At the DFT-r2SCAN level, the (201) surface plane of N3OZr4 (Cmmm) shows a work function of 2.00 eV.
According to HSE06 with spin-orbit coupling, Al2GaSb3 (Imm2) has a calculated band gap of 1.25 eV.